DFT results

| Crystal | Space group | System | Method | Remark | Result |
|---|---|---|---|---|---|
| NaSr2LaTe4 | P2/m | - | LDA | - | energy of formation -1.5 eV per atom |
| tetragonal CaAu2GaGe | I4mm, No. 107 | - | SG4 | - | density of states within about 0.2 eV of the Fermi level 0.394 states/eV per atom |
| Mg3Y6Cu2Ni | Cmmm | +0.5% biaxial strain in the (010) plane | PET-OMat-S (machine-learned potential) | - | lowest optical phonon at the zone centre (negative if imaginary) 64.78 cm⁻¹ |
| rhombohedral Sc2InSe | R-3m, No. 166 | - | LDA | - | density of states within about 0.2 eV of the Fermi level 0.583 states/eV per atom; mean Fermi velocity 3.661 10⁵ m/s |
| trigonal In2AlP2As | P3m1, No. 156 | -3% biaxial strain in the (0001) plane | PBEsol | without LO-TO splitting | top optical phonon 432 cm⁻¹ |
| orthorhombic Cu2CdPbS2Se2 | Fmm2, No. 42 | - | r2SCAN | - | volume 24 Å³ per atom |
| tetragonal BaScSiF | P4/nmm, No. 129 | -0.75% biaxial strain in the (100) plane | GW (G₀W₀@r²SCAN) | - | computed smallest direct gap 1.737 eV |
| monoclinic Pt5Zn | C2/m, No. 12 | - | PBEsol | - | volume 15 Å³ per atom |